Task: estimate the rev-vdW-DF2 result for the formation of MoF* and N* from MoNF* on the Mo/N-terminated β-Mo2N(001) slab (remark: the surface itself rearranges).
Answer: breaking Mo-N bond distance at the TS 2.58 Å, magnitude of the imaginary vibrational wavenumber at the saddle point, slab kept rigid 171 cm⁻¹, net Bader charge on the adsorbate in the activated complex -0.85 e and zero-point energy correction to the forward activation energy -0.04 eV